At the DD-PBE0 on HSE06 geometries level, a zinc atom occupying a lanthanum lattice site (Zn_La) in A-La2O3 (q = 0, S = 1/2, approximate Cs symmetry) (remark: a lower, rearranged state exists) shows a net spin magnetization summed over all La sites of -0.01 electrons, a net spin magnetization summed over all O sites of 1.01 electrons and a net spin magnetization summed over all Zn sites of 0.00 electrons.